Simulation summary

| Crystal | Symmetry | System | Functional | Remark | Result |
|---|---|---|---|---|---|
| first transition state in the aqueous cleavage of the Si-Si bond of SiH(OH)2-SiH3 (a cluster model of silicon) by F⁻ with NH4⁺ | - | 3 further explicit waters, etchant at 1 mol/L, its parts already together, associative path; at this point: Si-F forms | ωB97M-V/SMD//B3LYP-D4 | - | Wiberg bond index of the Si–Si bond to the leaving group 0.93; q_IAO(central Si) 1.23 e; partial charge on the leaving silicon from intrinsic atomic orbital analysis 0.33 e; Wiberg bond index (WBI) for the incipient Si–F bond 0.18 |
| 8-formula-unit CaTiO3 perovskite supercell with 1 Ba substituted for Ca and 1 Zr for Ti | - | single stress-free SQS cell, P1, axes apc ≤ bpc ≤ cpc | r2SCAN+rVV10 | not checked against measurements; the perovskite cell's tilts and polarity may come from its cation order | maximum lattice angle deviation from 90° 0.2 degrees |
| β-ZrF4(-111) | - | ligand transfer F* + AlCl2(CH3) → Cl* + AlFCl(CH3), which hands Cl to a top Zr atom (originally bonded to 6 F), 1.80 nm² cell | r2SCAN+rVV10 | this method missed its lab check on barriers; a higher saddle may lie on the way | activation barrier relative to the adsorbed state 0.64 eV; apparent activation barrier relative to the separated reactants -1.06 eV; Ea,rev (from the adsorbed products) 0.37 eV; overall activation energy with desorption included, taken as the largest climb from any state to a later one 1.73 eV |
| In-Ga-Zn oxide (amorphous, 3:2:1 metal atomic ratio) | - | hydroxyl's O at interstitial H (charge +1) | LAK ΔSCF on r2SCAN geometries | a learned potential made the glass; without the cell's charged background, about 0.2 eV higher per unit of positive charge; some sites include a lasting rearrangement of the glass | avg. ΔBE(O 1s) (32 sites, vs. mean O BE of the defect-free film) 1.55 eV; lowest O 1s core-level shift among 32 sites, relative to the mean O 1s binding energy of the defect-free film 0.88 eV; highest O 1s core-level shift among 32 sites, relative to the mean O 1s binding energy of the defect-free film 2.34 eV; relative O 1s binding energy (O mean in the defect-free film set to zero), mean across the 3 sites with 1 Ga + 1 Zn coordination 1.79 eV; ΔEB(O 1s) relative to the O average in the defect-free film (mean of the 4 sites coordinated to 2 In) 1.25 eV; relative O 1s binding energy (O mean in the defect-free film set to zero), mean across the 8 sites with 2 In + 1 Ga coordination 1.82 eV |
| SiHCl3* → SiHCl2* + Cl* on Si-terminated PtSi(011) (b < a < c) with 15.8 Si nm⁻² preadsorbed | - | 1.58 nm² of surface per periodic cell | harmonic transition-state theory on RPBE//rev-vdW-DF2 | the search may have missed a lower arrangement of the layer; the saddle is mainly another motion than the bond's breaking; the reactant is unbound in this method, so this means little | log10 k_fwd (s⁻¹) at 200 °C 4.1; log10 k_fwd (s⁻¹) at 300 °C 5.5; log10 k_fwd (s⁻¹) at 400 °C 6.5 |
| gas-phase reaction FeCp2 + NH3 → FeCp(NH2) + CpH | - | - | transition-state theory on ωB97M(2)//PBE0-D3(BJ) | not checked against measurements; the saddle lies below the separated products; far from the other functionals; the products need a change of spin; the barrier from the reactants' complex may be much higher | base-10 logarithm of the per-molecule reaction rate in s⁻¹ at 200 °C and p(co-reactant) = 100 Pa -34.1; base-10 logarithm of the per-molecule reaction rate in s⁻¹ at 300 °C and p(co-reactant) = 100 Pa -27.4; base-10 logarithm of the per-molecule reaction rate in s⁻¹ at 400 °C and p(co-reactant) = 100 Pa -22.7 |
| hexagonal rhenium (Re) | P63/mmc | carbon interstitial migration, fast-diffusion direction, which lies in the (001) plane, CH4/H2 atmosphere at 1 bar per gas, dilute-limit model excluding compound formation | r2SCAN + harmonic transition-state theory | this method missed its lab check on diffusivities | log₁₀[Φ/(atoms m⁻¹ s⁻¹)] at 100 °C -20.0; log₁₀[Φ/(atoms m⁻¹ s⁻¹)] at 400 °C 1.4 |
| hexagonal gallium mononitride | - | beryllium substitutional on gallium, charge 0, spin 1/2, about C3v symmetry, nucleus: N with 4 Ga at 1.95 Å, 2.99 Å from the atom with the most spin, mean of 3 alike | HSE06 | - | isotropic ¹⁴N hfcc 4.08 MHz; nitrogen-14 anisotropic hyperfine parameter (A∥ − a)/2 2.50 MHz; ¹⁴N nuclear quadrupole coupling constant 0.21 MHz; EFG asymmetry parameter η 0.32; spin-up minus spin-down electron count in the atom's Voronoi cell 0.043 electrons; Ns↑ − Ns↓ in the atom's PAW sphere 0.002 electrons |
| Se-for-anion substituted Pca21 Hf0.5Zr0.5O2, 6.25% of the anion sites | - | stress-free, one Hf16Zr16O60Se4 SQS, most favourable unconstrained ferroelectric reversal path identified in a cell of 32 f.u. | r2SCAN+rVV10 | - | volume per cation at the transition state 35.25 Å3; theoretical band-gap energy (at the transition state) 2.25 eV |
| O vacancy near the interface of HfO2/SiO2 on Si(001) (model 2) | - | 0.6 Å into a-SiO2 from interface 3, where SiO2 meets HfO2 (second interface), neighbours: 1 Hf, 1 Si | r²SCAN | one site in one model; shallow levels aren't counted | charge state stable for all Fermi levels in the Si band gap 0.00 e |
| reaction Al(CH3CH(CH2)CH3)(CH3)* → Al(CH3CH(CH2)CH3)* + CH3* on Al-terminated D023-ZrAl3(110) | - | - | r2SCAN+rVV10//rev-vdW-DF2 | this method puts whole depositions too far uphill | ΔE of reaction with adsorbates at infinite separation 0.01 eV |
| In/1T-HfS2 monolayer (single adatom) | - | - | r2SCAN+rVV10 | this method missed its lab check on metal adatoms; may depend on the cell and k-mesh | adatom adsorption energy, E_ads = E(slab+atom) − E(slab) − E(atom) -2.263 eV |
| Si3Ge (P-4m2) with As on 1.04% of the Si sites (3.8×10²⁰ cm⁻³) | - | ordered alloy, periodic array of neutral dopants, site beside 2 Si and 2 Ge, at the undoped r2SCAN lattice, site symmetry mm2, no spin-orbit coupling | TASK on r2SCAN geometries | not checked against measurements; another form is close in energy, and other methods may prefer it | electron–dopant scattering potential (rms matrix element × cell volume) for states 0.57 Å⁻¹ apart and 0.21 eV from the band edge 19 eV Å³ |
| reaction Al(N(CH3)2)3* → Al(N(CH3)2)2* + N(CH3)2* on Al/Sc-terminated Al3Sc(111) precovered with 3.4 N(CH3)2 per nm² | - | 2.03 nm² of surface per periodic cell | optB88-vdW//rev-vdW-DF2 | the same calculation in rev-vdW-DF2 missed its lab check on clean surfaces' barriers; the layer rearranges into a higher form than its reference, and a lower one may exist; any barrier to entering the layer is left out | transition-state level on the energy profile, with the gas-phase reactant as zero -0.23 eV |
| hydroxylated (-111) face of monoclinic-phase HfO2 with singly coordinated OH at 2.3 nm⁻² and bridging OH at 2.3 nm⁻² | - | band of the torsion of OH bonded to Hf (mixed with the motion of the slab's own bonds; one mode per cell) at the reacting site before the step O-H* + SiH3(NSi2H6) → O-SiH3* + disilazane, cell covering 1.3 square nanometres | r2SCAN+rVV10 | less sure, as it couples to atoms that were held | share of the assigned vibration in the band 63 % |
| cubic nickel disilicide (NiSi2) | Fm-3m | palladium substitutional on nickel | RPBE on r2SCAN geometries | not checked against measurements | Pd impurity formation energy, referenced to bulk Pd and bulk Ni 0.65 eV |
| 4H-carborundum | - | complex of a beryllium substitutional on silicon and a nitrogen substitutional on carbon, 4H polytype, charge 0, spin 1/2, on the hexagonal site of C and the hexagonal site of Si, about Cs symmetry, nucleus: Si with 4 C at 1.86 to 1.89 Å, 1.86 Å from the atom with the most spin | HSE06 | - | spin-up minus spin-down electron count in the atom's Voronoi cell 0.001 electrons; Ns↑ − Ns↓ in the atom's PAW sphere -0.003 electrons; p-orbital spin population in the atom's PAW sphere -0.007 electrons; d-projected spin magnetization within the atom's PAW sphere 0.008 electrons |
| bixbyite indium sesquioxide | - | complex of a hafnium substitutional on indium and the fluorine interstitial, charge 0, on the In site with 6 O at 2.13 to 2.23 Å, atom: F with 1 Hf at 2.10 Å, 2 In at 2.21 to 2.27 Å and 6 O at 2.35 to 2.69 Å, part of the defect | r²SCAN | - | ground-state Bader charge of F -0.79 e |
| tetragonal strontium titanium oxide | I4/mcm | platinum substitutional on titanium, charge -1, spin 1/2, about C1 symmetry, nucleus: Ti with 6 O at 1.81 to 2.06 Å, 3.94 Å from the atom with the most spin | r2SCAN on HSE06 geometries | hardly checked against measurements for such a metal; some of the distortion may be the host's own; in a test radical the isotropic part was over 25% off the all-electron value | isotropic hyperfine parameter a for ⁴⁷Ti -8.98 MHz; dipolar hyperfine constant T for ⁴⁷Ti (A∥ = a_iso + 2T) -1.93 MHz |
| beta-Ga2O3 | C2/m | Ca on Ga's site next to Zn on Ga's site, charge -1, spin 1/2, on the Ga site with 4 O at a mean 1.84 Å and the Ga site with 6 O at a mean 2.00 Å, about C1 symmetry, nucleus: Ga with 4 O at 1.83 to 1.87 Å, 3.43 Å from the atom with the most spin | DD-PBE0 on HSE06 geometries | - | ⁶⁹Ga quadrupolar coupling constant CQ -17.2 MHz; spin-up minus spin-down electron count in the atom's Voronoi cell -0.001 electrons |
| decomposition of adsorbed HCOOH to adsorbed HCO and adsorbed OH on Mo(321) with 5.4 preadsorbed I atoms per nm² | - | 1.11 nm² of surface per periodic cell | harmonic transition-state theory on rev-vdW-DF2 | this method missed its lab check on clean surfaces' barriers; the layer rearranges into a higher form than its reference, and a lower one may exist | log10 k_fwd (s⁻¹) at 200 °C 9.2; log10 k_fwd (s⁻¹) at 300 °C 9.9; log10 k_fwd (s⁻¹) at 400 °C 10.4; common logarithm of the rate constant of the back reaction in s⁻¹ per site, at 300 °C and unit coverages -3.8 |
| amorphous In-Ga mixed oxide with a molar In-to-Ga ratio of 1:2 | - | Ga atom (bonded to 4 O; 2.69 Å from the defect) at interstitial H (charge -1; as H on metal; nearest metals Ga at 1.6 Å, In at 2.5 Å, Ga at 2.7 Å, Ga at 2.8 Å and In at 3.5 Å) | LAK on r2SCAN geometries | such values missed their lab check; a learned potential made the glass; usually not the lowest form at this charge; includes a lasting rearrangement of the glass | ⁷¹Ga quadrupole coupling C_Q (eQV_zz/h) 27.5 MHz |
| clean GaP(110) | - | reaction H2O(g) → OH* + H* (dissociative adsorption; OH goes to the Ga atom and H to the P atom) at two bonded surface atoms (bare Ga and bare P), 1.25 nm² cell | transition-state theory on RPBE//r2SCAN+rVV10 | r2SCAN+rVV10 missed its lab check on barriers | common logarithm of the reaction rate in s⁻¹ per open site under 1 Torr of reactant gas at 400 °C -4.2; common logarithm of the reaction rate in s⁻¹ per open site under 1 Torr of reactant gas at 550 °C -2.9; common logarithm of the reaction rate in s⁻¹ per open site under 1 Torr of reactant gas at 700 °C -2.0; log10(k/s⁻¹) from the adsorbed state at 400 °C 3.2; log10(k/s⁻¹) from the adsorbed state at 550 °C 5.0; log10(k/s⁻¹) from the adsorbed state at 700 °C 6.3 |
| 4H-SiC slab with SiO2-covered polar surfaces | - | C atom (bonded to 1 H at 1.09 Å and 3 Si at 1.99 to 2.01 Å; 3.7 Å from the defect's centre; 0.5 Å into the amorphous SiO2 from the interface at the Si face (0001) of 4H-SiC) at an O vacancy (charge 0; 2.7 Å into the amorphous SiO2 from the interface at the Si face (0001) of 4H-SiC) in a stack | HSE06 ΔSCF | atoms' shifts narrowly missed their lab check; one small model of the interface; includes this model's interface dipole | EB(C 1s) − ⟨EB⟩(C 1s inside defect-free 4H-SiC) 0.46 eV |